DFT results

| Formula | Space group | Case | Method | Elastic strain energy [meV per atom] | Mean in-plane stress σ_∥ (positive = tensile) [GPa] |
|---|---|---|---|---|---|
| monoclinic tungsten trifluoride (WF₃) | C2/m, no. 12 | +1.6% biaxial strain parallel to (001) | rVV10 | 5.805 | 4.613 |